Simulation summary

PdPtGe2 (Pmn2_1, orthorhombic) by rev-vdW-DF2 (remark: doubtful: it includes the strain energy of another functional's geometry) -> energy of mixing from PtGe and PdGe in the Pnma structure -11.88 meV/atom